First-principles data

Calculations on YCmBr<sub>6</sub> (#146) with r2SCAN+rVV10 yield a density of 4.81 g/cm³, an energy above competing phases of 27 meV/atom and a cohesive energy of 4.24 eV/atom.